Computed values

r2SCAN gives ordered ZnIn0.5Ga0.5 (Cmcm, no. 63) a Zn 3d PDOS at E_F (states/eV/Zn atom) of 0.011, an In 5s PDOS at E_F (states/eV/In atom) of 0.15, an In 5p PDOS at E_F (states/eV/In atom) of 0.30, a Ga 4s PDOS at E_F (states/eV/Ga atom) of 0.076 and a Ga 4p PDOS at E_F (states/eV/Ga atom) of 0.44.
r2SCAN shifted to the HSE06 gap predicts that pseudocubic Si3P4 (P-43m, no. 215) has a zero-frequency electronic refractive index of 3.34, a high-frequency dielectric constant ε_∞ of 11.1, a refractive index n (λ = 589 nm) of 3.68, a direct absorption onset at α = 1 μm⁻¹ of 1.26 eV, a calculated offset of the absorption onset above the band gap of 0.24 eV and a direct absorption onset at α = 10 μm⁻¹ of 2.70 eV.
r2SCAN predicts that CsMgAlH6 (Imma, no. 74) has an electron effective mass along [100] of 0.67 m0, a b-axis electron effective mass of 0.72 m0 and an electron effective mass along the c axis of 0.80 m0.
r2SCAN gives Na3Sc2TcO6 (C2/m) an electron effective mass of 5.60 m0.
r2SCAN+U+rVV10 gives RbMnInCl4 (P21/m, no. 11) a m*_DOS (electrons) of 2.1 m0, an effective density of states for electrons at T = 300 K of 7.6e+19 per cm³, an energy separation to the next conduction band of the same spin of 0.56 eV, a valence-band hole effective mass of 2.3 m0, a hole DOS effective mass of 3.8 m0 and a valence band effective density of states N_v at 300 K of 1.9e+20 per cm³.
r2SCAN predicts that zinc tantalate (P321, no. 150) has a m_h* (ab plane) of 2.8 m0 and a hole effective mass along the c axis of 2.3 m0.
r2SCAN+U+rVV10 predicts that titanium trichloride (C2/c, no. 15) has a n(Ti 3d) per atom summed over filled states of 2.4, an occupied Ti 3d band center relative to the valence band maximum of -2.57 eV, a n(Cl 3p) per atom summed over filled states of 5.4 and an occupied Cl 3p band center relative to the valence band maximum of -3.26 eV.
r2SCAN predicts that hcp nickel has an interband imaginary permittivity ε″ at 3 eV of 11 and an interband imaginary permittivity ε″ at 5 eV of 3.6.
r2SCAN gives cesium tin fluoride (Pnma, no. 62) an elastic stiffness C11 of 17.3 GPa, an elastic stiffness C12 of 14.3 GPa, an elastic stiffness C13 of 5.8 GPa, an elastic stiffness C22 of 68.9 GPa, an elastic stiffness C23 of 13.5 GPa and an elastic stiffness C33 of 31.2 GPa.
r2SCAN gives Ca2Pd2Zn3 (C2/m) a real relative permittivity (n² − k²) at 633 nm of -12 and an optical dielectric constant (imaginary part, 633 nm) of 8.1.
r2SCAN+rVV10 shifted to the HSE06 gap predicts that Rb2PrTmS4 (P2/m, no. 10) has a zero-frequency electronic refractive index of 2.16, a high-frequency dielectric constant ε_∞ of 4.66, a refractive index n (λ = 589 nm) of 2.26, a birefringence Δn at long wavelengths of 0.101, a birefringence value (Δn) at λ = 589 nm of 0.129 and an Abbe number V_d of 14.
r2SCAN+U gives Ti6O7 (P-1, no. 2) a volume of 11.0 A^3/atom.
r2SCAN gives La2BC2 (I4/mmm, no. 139) a carbon 2p band centre (filled states only, Fermi level at zero) of -2.93 eV.
r2SCAN predicts that Sc2AuGa (P4/mmm, no. 123) has a modulus of elasticity in shear of 39.5 GPa, a Young's modulus of elasticity of 104 GPa, a Poisson coefficient of 0.32, a density of 7.74 g/cc, a modulus of hydrostatic compression of 97.3 GPa and a universal anisotropy index (5G_V/G_R + K_V/K_R − 6) of 1.4.
r2SCAN predicts that Ti4VZn (C2/m) has an elastic stiffness C46 of 11.9 GPa.
r2SCAN predicts that VRh3In2 (P4/mmm, no. 123) has a volume of 15.6 A^3/atom.
r2SCAN+rVV10 predicts that RbTlHfS3 (P21/m, no. 11) has a m*_DOS (electrons) of 2.2 m0, an effective density of states for electrons at T = 300 K of 8.4e+19 per cm³, an energy distance from the lowest conduction band to the next of 0.17 eV, a valence-band hole effective mass of 0.69 m0, a hole DOS effective mass of 1.8 m0 and a valence band effective density of states N_v at 300 K of 6e+19 per cm³.
r2SCAN gives CaRh2Ga9 (P6/mmm) a Drude plasma energy ħΩ_p of 3.47 eV, a v_F,rms of 5.93 ×10⁵ m/s, a product of electrical resistivity ρ and carrier mean free path λ of 28.0 ×10⁻¹⁶ Ω m², a lowest free-carrier plasma energy of 3.30 eV, a Drude plasma energy (maximum over directions) of 3.80 eV and a product of bulk resistivity and mean free path (ρ_0λ) along the optimal axis of 23.7 ×10⁻¹⁶ Ω m².
r2SCAN gives Sc3Ge2S (Immm, no. 71) a bulk modulus K of 86 GPa.
r2SCAN predicts that La7Ni5In6Ge3 (P-6, no. 174) has a modulus of elasticity in shear of 33.9 GPa, a Young's modulus of elasticity of 88.2 GPa, a Poisson coefficient of 0.30, a density of 7.40 g/cc, a modulus of hydrostatic compression of 73.9 GPa and a universal anisotropy index (5G_V/G_R + K_V/K_R − 6) of 0.24.
r2SCAN predicts that RbCu4Se3 (P4/mmm, no. 123) has a Cu 3d PDOS at E_F (states/eV/Cu atom) of 0.34 and a Se 4p PDOS at E_F (states/eV/Se atom) of 0.53.
r2SCAN+rVV10 predicts that C18H16CuNa2O16 (P-1) has a n(Cu 3d) per atom summed over filled states of 9.3, an occupied Cu 3d band center relative to the valence band maximum of -2.08 eV, a n(H 1s) per atom summed over filled states of 0.5, an occupied H 1s band center relative to the valence band maximum of -6.72 eV, a n(C 2p) per atom summed over filled states of 2.4 and an occupied C 2p band center relative to the valence band maximum of -5.12 eV.
r2SCAN gives Ca6Pd5Cu (Immm) a spectral width of the hyperbolic regime of 0.00 eV and an absorptive part ε_2 of the interband dielectric function averaged from 800 to 2500 nm of 39.
r2SCAN gives Ni4AuZn5 (P4/mmm) a real relative permittivity (n² − k²) at 633 nm of -8.6 and an optical dielectric constant (imaginary part, 633 nm) of 13.